Simulation summary

BaSrHfTiO₆ (Pmmm), +1% equibiaxial strain in (001), other strain components zero
functional: PET-MAD-S 1.6+D3(BJ) (machine-learned potential)
strain energy: 3.281 meV per atom
average of the two in-plane principal stresses (tension taken as positive): 3.908 GPa

rutile-type cobaltous fluoride, biaxial ε_∥ = -1.2%, (001) plane
functional: PET-OMat-S (machine-learned potential)
strain energy: 1.493 meV per atom
average of the two in-plane principal stresses (tension taken as positive): -1.668 GPa

3C-SiC (F-43m), -0.5% biaxial strain in the (111) plane
functional: Tersoff (force field)
strain energy: 0.970 meV per atom
average of the two in-plane principal stresses (tension taken as positive): -3.111 GPa

ZrNb2N3 (Immm), -2.4% biaxial strain in the (100) plane
functional: PET-OMat-S (machine-learned potential)
strain energy: 20.34 meV per atom
average of the two in-plane principal stresses (tension taken as positive): -12.22 GPa

Si₂GeO₆ (C222), biaxial ε_∥ = +1%, (001) plane
functional: rigid-ion Morse (force field)
strain energy: 1.206 meV per atom
average of the two in-plane principal stresses (tension taken as positive): 1.292 GPa

TaVRe (Imma), +2% strain along [001], no Poisson relaxation
functional: PET-MAD-S 1.6 (machine-learned potential)
strain energy: 7.209 meV per atom
axial stress under uniaxial loading (tensile positive): 7.337 GPa

aluminium nitride, biaxial ε_∥ = -1.5%, (112̄0) plane
functional: MEAM (force field)
strain energy: 3.066 meV per atom
average of the two in-plane principal stresses (tension taken as positive): -2.535 GPa

ordered AlP₀.₅As₀.₅ (R3m), biaxial ε_∥ = +2.4%, (0001) plane
functional: GFN1-xTB (tight binding)
strain energy: 10.54 meV per atom
average of the two in-plane principal stresses (tension taken as positive): 3.141 GPa